We ran PBEsol on cubic perovskite BaSnO3 and found that its Hill-averaged shear modulus G_H is 96.43 GPa, its E_VRH is 238.7 GPa, its elastic modulus C11 is 284.9 GPa, its elastic modulus C12 is 84.83 GPa, its elastic modulus C44 is 94.11 GPa and its highest zone-center phonon frequency of the computed cell is 743.4 1/cm. In the lab, it shows a shear modulus of 99.9 GPa (cubic, ceramic, 298 K, about 95% dense) and a Young's modulus of 244 GPa (ceramic, 298 K, 95% dense).
When MgTiRhGa in F-43m, no. 216 is calculated with PET-OMAD-S+D3(BJ) (machine-learned potential), the Hill-averaged shear modulus G_H is 49.16 GPa, the E_VRH is 132.5 GPa, the elastic modulus C11 is 167.2 GPa, the elastic modulus C12 is 134.0 GPa, the elastic modulus C44 is 97.63 GPa and the Poisson's ratio (Hill) is 0.348.
We ran PBEsol0 on InMnGaF6 in P312 and found that its Hill-averaged shear modulus G_H is 11.85 GPa, its E_VRH is 32.19 GPa, its elastic modulus C11 is 77.62 GPa, its elastic modulus C12 is 49.76 GPa, its elastic modulus C13 is 23.35 GPa and its elastic modulus C33 is 36.07 GPa.
We ran PET-OMAD-S (machine-learned potential) on RbAsTe2 in R3m and found that its Hill-averaged shear modulus G_H is 14.53 GPa, its E_VRH is 37.33 GPa, its elastic modulus C11 is 43.93 GPa, its elastic modulus C12 is 19.37 GPa, its elastic modulus C13 is 20.22 GPa and its elastic modulus C33 is 53.62 GPa.
We ran PET-MAD-S 1.6 (machine-learned potential) on CdHg3Zn2Se6 in P3m1, no. 156 and found that its Hill-averaged shear modulus G_H is 17.40 GPa, its E_VRH is 46.82 GPa, its elastic modulus C11 is 71.42 GPa, its elastic modulus C12 is 39.88 GPa, its elastic modulus C13 is 35.10 GPa and its elastic modulus C33 is 92.48 GPa.
When Y3GaN in Pm-3m is calculated with MACE-MPA-0 (machine-learned potential), the Hill-averaged shear modulus G_H is 62.32 GPa, the E_VRH is 151.7 GPa, the elastic modulus C11 is 169.9 GPa, the elastic modulus C12 is 49.09 GPa, the elastic modulus C44 is 63.65 GPa and the Poisson's ratio (Hill) is 0.217.
We ran Stillinger-Weber (force field) on Cd2HgZnTe3S in Pmm2 and found that its Hill-averaged shear modulus G_H is 21.79 GPa, its E_VRH is 57.34 GPa, its highest zone-center phonon frequency of the computed cell is 392.7 1/cm, its Poisson's ratio (Hill) is 0.316, its aggregate compressional wave velocity V_P is 3.585 km/s and its polycrystalline shear wave velocity is 1.861 km/s.
We ran MACE-MPA-0 (machine-learned potential) on ScZn2SbSO5 in P1 and found that its Hill-averaged shear modulus G_H is 58.29 GPa, its E_VRH is 153.4 GPa, its highest zone-center phonon frequency of the computed cell is 628.9 1/cm, its energy relative to the composition-weighted average of ScZn2SbO6 and ScZn2SbS6 in their R3 forms is 42.65 meV atom⁻¹, its Poisson's ratio (Hill) is 0.316 and its aggregate compressional wave velocity V_P is 6.390 km/s.
When SrCaBi4O8 in Cm, no. 8 is calculated with HSE06+D3(BJ), the Hill-averaged shear modulus G_H is 23.52 GPa, the E_VRH is 58.08 GPa, the highest zone-center phonon frequency of the computed cell is 706.9 1/cm, the energy relative to the composition-weighted average of SrBi2O4 and CaBi2O4 in their C2/m forms is 2.821 meV atom⁻¹ and the Poisson's ratio (Hill) is 0.235.
We ran PET-OMat-S (machine-learned potential) on BaAuP in I41md and found that its Hill-averaged shear modulus G_H is 28.55 GPa, its E_VRH is 74.14 GPa, its elastic modulus C11 is 95.46 GPa, its elastic modulus C12 is 39.40 GPa, its elastic modulus C13 is 40.64 GPa and its elastic modulus C33 is 123.7 GPa.
When Sr2Pd in I4/mmm is calculated with MACE-MPA-0 (machine-learned potential), the Hill-averaged shear modulus G_H is 10.07 GPa, the E_VRH is 26.04 GPa, the elastic modulus C11 is 53.53 GPa, the elastic modulus C12 is 10.11 GPa, the elastic modulus C13 is 8.51 GPa and the elastic modulus C33 is 32.87 GPa.
When Mg3ZnSi4O12 in C2, no. 5 is calculated with PBEsol, the Hill-averaged shear modulus G_H is 31.23 GPa, the E_VRH is 85.25 GPa, the highest zone-center phonon frequency of the computed cell is 1095 1/cm, the energy relative to the composition-weighted average of ZnSiO3 and MgSiO3 in their Ibam forms is -2.194 meV atom⁻¹, the Poisson's ratio (Hill) is 0.365 and the aggregate compressional wave velocity V_P is 7.497 km/s.
When CaMgSi2N4 in I-4, no. 82 is calculated with PBEsol, the Hill-averaged shear modulus G_H is 79.66 GPa, the E_VRH is 202.1 GPa, the elastic modulus C11 is 344.3 GPa, the elastic modulus C12 is 73.08 GPa and the elastic modulus C13 is 124.5 GPa.
When Ni2Si3 in P63/mmc, no. 194 is calculated with PET-OMat-S (machine-learned potential), the Hill-averaged shear modulus G_H is 57.81 GPa, the E_VRH is 153.9 GPa, the elastic modulus C11 is 217.1 GPa, the elastic modulus C12 is 157.7 GPa, the elastic modulus C13 is 79.16 GPa and the elastic modulus C33 is 304.5 GPa.
We ran PBEsol on MgAgP in P4/nmm, no. 129 and found that its Hill-averaged shear modulus G_H is 36.47 GPa, its E_VRH is 96.16 GPa, its elastic modulus C11 is 139.3 GPa, its elastic modulus C12 is 45.39 GPa, its elastic modulus C13 is 71.90 GPa and its elastic modulus C33 is 142.7 GPa.
When InAlBSb3 in Cm, no. 8 is calculated with PET-MAD-S 1.6 (machine-learned potential), the Hill-averaged shear modulus G_H is 33.50 GPa, the E_VRH is 84.38 GPa, the Poisson's ratio (Hill) is 0.260, the H_V (empirical estimate) is 5.058 GPa, the aggregate compressional wave velocity V_P is 4.380 km/s and the polycrystalline shear wave velocity is 2.496 km/s.
We ran LDA on CdHfN2 in R-3m, no. 166 and found that its Hill-averaged shear modulus G_H is 77.93 GPa, its E_VRH is 208.3 GPa, its elastic modulus C11 is 430.7 GPa, its elastic modulus C12 is 129.1 GPa and its elastic modulus C13 is 123.3 GPa.
When SnZnS2 in P-3m1 is calculated with PET-MAD-S 1.6 (machine-learned potential), the Hill-averaged shear modulus G_H is 22.24 GPa, the E_VRH is 60.52 GPa, the elastic modulus C11 is 106.3 GPa, the elastic modulus C12 is 45.98 GPa, the elastic modulus C13 is 49.01 GPa and the elastic modulus C33 is 163.5 GPa.
We ran PET-OMAD-S (machine-learned potential) on VWMoRu in F-43m, no. 216 and found that its Hill-averaged shear modulus G_H is 105.3 GPa, its E_VRH is 278.9 GPa, its elastic modulus C11 is 400.9 GPa, its elastic modulus C12 is 196.0 GPa, its elastic modulus C44 is 107.3 GPa and its Poisson's ratio (Hill) is 0.324.
We ran PET-OMat-S (machine-learned potential) on Cd3ZnS3Se in R3m, no. 160 and found that its Hill-averaged shear modulus G_H is 20.10 GPa, its E_VRH is 53.59 GPa, its elastic modulus C11 is 85.50 GPa, its elastic modulus C12 is 39.26 GPa, its elastic modulus C13 is 35.27 GPa and its elastic modulus C33 is 91.71 GPa.
We ran rigid-ion Morse (force field) on MgZnGeO4 in Imma, no. 74 and found that its Hill-averaged shear modulus G_H is 78.11 GPa, its E_VRH is 203.7 GPa, its highest zone-center phonon frequency of the computed cell is 849.0 1/cm, its Poisson's ratio (Hill) is 0.304, its aggregate compressional wave velocity V_P is 7.322 km/s and its polycrystalline shear wave velocity is 3.886 km/s.
When NaK2F3 in I4/mmm is calculated with PBEsol, the Hill-averaged shear modulus G_H is 19.87 GPa, the E_VRH is 50.11 GPa, the elastic modulus C11 is 59.41 GPa, the elastic modulus C12 is 29.43 GPa and the elastic modulus C13 is 15.61 GPa.
We ran Stillinger-Weber (force field) on Hg3ZnS3Te in R3m, no. 160 and found that its Hill-averaged shear modulus G_H is 23.25 GPa, its E_VRH is 62.37 GPa, its elastic modulus C11 is 98.17 GPa, its elastic modulus C12 is 50.99 GPa, its elastic modulus C13 is 46.80 GPa and its elastic modulus C33 is 104.9 GPa.
When KLi4CuO2Se in P4/mmm, no. 123 is calculated with MACE-MPA-0 (machine-learned potential), the Hill-averaged shear modulus G_H is 14.84 GPa, the E_VRH is 39.96 GPa, the elastic modulus C11 is 53.14 GPa, the elastic modulus C12 is 50.02 GPa, the elastic modulus C13 is 15.12 GPa and the elastic modulus C33 is 129.3 GPa.